crystal & symmetry & functional & remark & crystal density [g/cm3] & experiment \\
\hline
SrRuO$_3$ & C2/c, no. 15 & r²SCAN & elastically unstable & 5.64 & SrRuO3 (orthorhombic, Pnma): density = 6.484 g/cm³ \\